Tl2N2O3S3 in #6, in the Cs2N2O3S3 lattice by GGA-PBEsol → calculated VBM–CBM gap 0.88 eV
SiGe in #8 by MS2 → calculated VBM–CBM gap 0.84 eV; vs observed: Si0.5Ge0.5 (alloy, amorphous): optical gap = 1.43 eV (film, hydrogenated a-Si,Ge:H, about 50 at.% Ge, magnetron sputtered, Tauc plot)
HZO (HfZrO4) in #59 by GW (G0W0@PBEsol) → calculated VBM–CBM gap 5.96 eV
TiZrCaBaO6 in #216, in the BaSrZrTiO6 lattice by HSE → calculated VBM–CBM gap 3.87 eV
Ga4HfGeSi2O14 in Cm by AM05 → calculated VBM–CBM gap 2.90 eV
Na6GeSe in #187 by GGA-PBEsol → calculated VBM–CBM gap 0.00 eV
WZrLi2O6 in #146 by GGA-PBEsol → calculated VBM–CBM gap 3.15 eV
CrTaN2 in #187, at 6 GPa by AM05 → calculated VBM–CBM gap 0.00 eV
InAlN2 in #166, +0.75% uniaxial strain parallel to [0001] by SCAN → calculated VBM–CBM gap 2.34 eV; vs observed: Al0.5In0.5N (alloy, wurtzite, P63mc): optical gap = 2.56 eV (film, sputtered on sapphire, degenerate n-type 10^20-10^21 cm-3, Burstein-Moss shifted)
Ga2SeS in #187, P-6m2 chemical order, 0% hetero-pairs by PBE0@PBE → calculated VBM–CBM gap 2.54 eV
WSnO5 in #6 by HSE06@PBE → calculated VBM–CBM gap 2.12 eV
TiMoC2 in #156 by r²SCAN → calculated VBM–CBM gap 0.00 eV
Cu2InGaO4 in Pnnm by PBE0 → calculated VBM–CBM gap 2.50 eV
In2GeSiO7 in #8, +2% uniaxial strain parallel to [010] by HSE06@PBE → calculated VBM–CBM gap 4.21 eV
MoNbSe2Te2, isolated sheet, strained -3% along both in-plane axes by GGA-PBEsol → calculated VBM–CBM gap 0.00 eV
cubic double perovskite InCs2SbBr6, -3% biaxial strain in (111), no Poisson relaxation by HSE → calculated VBM–CBM gap 0.00 eV
wurtzite AlAs in P63mc, -3% biaxial strain in the (10-10) plane by PBE0 → calculated VBM–CBM gap 2.65 eV; vs observed: unstrained AlAs (zincblende, F-43m): band gap = 2.15 eV (300 K, indirect)
Al2BN3 in #156 by GGA-PBE → calculated VBM–CBM gap 4.45 eV
Ni2CoFeB4 in #25, Pmm2 chemical order, 60% hetero-pairs by DFT-LDA → calculated VBM–CBM gap 0.00 eV
FeSr2TeO6 in #87 by r²SCAN → calculated VBM–CBM gap 0.00 eV
V3NbC4 in P4/mmm, on the lattice of Ta3NbC4 by GGA-PBEsol → calculated VBM–CBM gap 0.00 eV
calcium nitride hydride (Ca2NH) in #164, -2% uniaxial strain parallel to [0001] by PBE0 → calculated VBM–CBM gap 3.20 eV
GeSnO4 in Cmmm by r²SCAN0 → calculated VBM–CBM gap 3.64 eV
In2AlGaSe6 in Cm by HSE06@PBE → calculated VBM–CBM gap 1.03 eV